Computed values

VSi2 (P6_222, #180), 0.2 at.% excess Si by RPBE + dilute-defect thermodynamics (remark: the same calculation in r2SCAN missed its lab check on diffusion in compounds; a lower path may exist) → effective activation energy for V-vacancy-mediated diffusion in the basal plane at 300 °C (formation + migration) 4.51 eV, apparent basal-plane diffusion activation energy at 300 °C, Si antisite–vacancy complex mechanism, formation plus migration 4.26 eV, effective activation energy for V interstitial-mediated diffusion in the basal plane at 300 °C (formation + migration) 8.52 eV